{"formula": "polar o-phase (Pca21) HfO2 (100) film with 6 layers of metal ions and vacuum on both sides", "case": "polar axis c, 1×2 cell, bare, doped with 1 Ti for Hf per 51 Å² cell, dopants in the second cation layer", "xc": "r²SCAN+rVV10", "remark": "not checked against measurements", "ECN_av(Ti)": 5.2, "mean distance from Ti to its bonded neighbours [Å]": 1.949, "mean Bader charge q_B of titanium [e]": 2.33, "average change in host bond vectors far from the dopant sites [Å]": 0.01}
{"formula": "a free-standing (001) film of 6 cation layers cut from polar orthorhombic (Pca21) Hf0.5Zr0.5O2", "case": "polar axis c, Hf and Zr in alternate planes, 1×2 cell, with 2 × (OH⁻ added on the positive face and H⁺ added on the negative face), doped with 1 Ti for Hf per 53 Å² cell, dopants in the outermost cation layer at the polarization's positive face", "xc": "r²SCAN+rVV10", "remark": "not checked against measurements", "ECN_av(Ti)": 4.2, "mean distance from Ti to its bonded neighbours [Å]": 1.867, "mean Bader charge q_B of titanium [e]": 2.26, "average change in host bond vectors far from the dopant sites [Å]": 0.00}